The (010) surface plane of CoPtNi (#44) (film 9.1 angstroms in thickness) was studied in vdW-DF-cx (remark: doubtful: it includes the strain energy of another functional's geometry), where its γ_surf equals 2.9 J/m^2.
The (110) surface plane of TiSiGe (#22) (film 8.4 angstroms in thickness) was studied in optB88-vdW, where its calculated VBM–CBM gap equals 0.0 eV.
Within MACE-MPA-0 (machine-learned potential), PdCoIr2Si8 (#65) is found to have a ΔH_f of -0.4 eV atom⁻¹.
A neutral Si vacancy (next to 3 Mo, 5 Si and 2 W) in W3MoSi8 (Cmmm) (36-atom cell) was studied in PBE, where its density of states within about 0.4 eV of the Fermi energy equals 0.299 states/eV per atom.
Within PBEsol, SrBiO2Cl (#63) (remark: doubtful: it includes the strain energy of another functional's geometry) is found to have a ΔH_f of -2.1 eV atom⁻¹.
Mg2CdZn3O6 (Cm) was studied in PBE, where its ΔH_f equals -1.8 eV atom⁻¹.
Within PBE, the (11-20) surface plane of Mg4TeSe3 (#160) (film 4.3 angstroms in thickness) is found to have a calculated E_g (direct) of 3.011 eV.
A sheet of PbSnO2 (P4/nmm) (2 layers) was studied in r2SCAN+rVV10, where its EA equals 2.0 eV.
A neutral Sr-site vacancy in SrCeO3 (#156) (45-atom supercell, elemental reference states) was studied in PBE, where its energy of formation equals 8.5 eV.
The (11-20) surface plane of BiRuO3 (#161) (film 8.7 angstroms in thickness) was studied in r2SCAN, where its workfunction equals 4.7 eV.
Within EAM (force field), the (110) surface plane of face-centered cubic Co (film 15.0 angstroms in thickness) is found to have a γ_surf of 2.6 J/m^2. Measurements on Co (Fm-3m) find a mean surface energy of 2.282 J/m² (high temperature, near melting point).
The (100) surface of SnSb (I-4m2) (11.9 Å film) was studied in PBE, where its workfunction equals 4.4 eV.
In2TeS (Pmn21) was studied in HSE06@PBE, where its calculated E_g (direct) equals 1.566 eV.
The (0001) surface plane of D024 TiPd3 (film 4.5 angstroms in thickness) was studied in MEAM (force field), where its γ_surf equals 2.0 J/m^2.
Within LDA, Cs2PdF6 (#225) (remark: doubtful: it includes the strain energy of another functional's geometry) is found to have a ΔH_f of -2.3 eV atom⁻¹.
Within PBE, the (001) surface plane of MnP-type IrSi (#62) (film 12.5 angstroms in thickness) is found to have a density of states within about 0.2 eV of the Fermi energy of 0.452 states/eV per atom.